First-principles data

According to r2SCAN+rVV10, SrTeO4 (Pbcn, #60) has a formation energy per atom of -2.0 eV/atom.

According to r2SCAN+rVV10, Ga2SeS (P-3m1, #164) has a mass density of 4.50 g cm⁻³, an energy relative to the most stable decomposition products of 11 meV/atom and an E_coh per atom of 3.66 eV/atom.

At the r2SCAN+U+rVV10 level, NiAl2S4 (P-3m1, #164) shows a bulk elastic modulus of 45 GPa.

At the r2SCAN+rVV10 level, the (10-1) surface of MgGa(HPO4)(PO4)·2H2O (P21, #4) shows a surface energy σ of 0.9 J/m^2.

According to r2SCAN, Co4RuGa (C2/m, #12) has a largest local moment of 1.99 Bohr magnetons, a magnetization of 1.42 T, a magnitude of the spin polarization at the Fermi level of 62 % and an energy by which FM order is favored over the best competing order of 49 meV per magnetic atom.

According to r2SCAN, the (101) surface of Pb2ZrTiO6 (P4mm, #99) has a surface energy σ of 1.0 J/m^2.

According to r2SCAN, LiNbF6 (R-3, #148) has a magnetization M of 0.0 Bohr magnetons per atom.

At the r2SCAN+rVV10 level, the (0001) surface of Pb3As2 (R-3m) shows a surface energy σ of 0.3 J/m^2.